crystal & symmetry & system & method & result \\
\hline
Nb$_2$CaO$_4$ & Pbcm & element: Li & r²SCAN & average binding energy of interstitial Li -0.87 eV; average lithium insertion voltage -0.87 V; ΔV/V$_0$ on Li insertion -0.8 %; lithium atoms accommodated per host formula unit 0.5; ΔE vs. competing phases (Li-filled host) 145 meV/atom \\
Ti$_3$Cu$_4$O$_8$ & P2/m & element: Li & r²SCAN & average binding energy of interstitial Li 2.44 eV; average lithium insertion voltage 2.44 V; ΔV/V$_0$ on Li insertion -0.1 %; ΔE vs. competing phases (Li-filled host) 84 meV/atom \\
V$_{13}$O$_{16}$ & C2 & element: Li & r²SCAN & average binding energy of interstitial Li 1.58 eV; average lithium insertion voltage 1.58 V; ΔV/V$_0$ on Li insertion 1.0 %; lithium atoms accommodated per host formula unit 1; ΔE vs. competing phases (Li-filled host) 39 meV/atom \\
NiCuF$_7$ & P$\bar{1}$ & element: Li & r²SCAN & average binding energy of interstitial Li 6.62 eV; average lithium insertion voltage 6.62 V; ΔV/V$_0$ on Li insertion 7.9 %; lithium atoms accommodated per host formula unit 0.5; ΔE vs. competing phases (Li-filled host) 69 meV/atom \\
V$_2$LiO$_4$ & Fd$\bar{3}$m & element: Li & r²SCAN+U & average binding energy of interstitial Li 2.40 eV; average lithium insertion voltage 2.40 V; ΔV/V$_0$ on Li insertion 2.4 %; ΔE vs. competing phases (Li-filled host) 6 meV/atom; strain ε$_{max}$ after filling with Li 2.0 % \\
NbO$_2$ (niobium dioxide) & I4$_1$/a & element: Li & r²SCAN & average binding energy of interstitial Li 0.87 eV; average lithium insertion voltage 0.87 V; ΔV/V$_0$ on Li insertion 2.8 %; lithium atoms accommodated per host formula unit 0.25; ΔE vs. competing phases (Li-filled host) 91 meV/atom \\